Simulation summary

Compound & System & Theory & Remark & Segregation energy E_seg relative to the slab center (negative = favorable) [eV per N] \\
\hline
unsupported ultrathin film of rutile-phase GeO2 (P42/mnm) consisting of 6 cation planes parallel to (110) & 2×1 surface cell, unpassivated, 2 N substituting O plus 1 O vacancy per 36 Å² cell, dopants in the outermost cation layer & r²SCAN+rVV10 & this method missed its lab check & -0.987 \\
unsupported 6-cation-layer (001) slab cleaved from ferroelectric o-HfO2 (Pca21) & polar axis c, 1×2 cell, with 2 × (OH⁻ added on the positive face and H⁺ added on the negative face), doped with 2 N for O and 1 O vacancy per 52 Å² cell, dopants in the outermost cation layer at the polarization's negative face & LDA on r²SCAN+rVV10 geometries & the same calculation in r2SCAN+rVV10 missed its lab check; the doped film is only metastable with the dopants in the middle; includes a rearrangement of a face with the dopants in the middle & -0.991 \\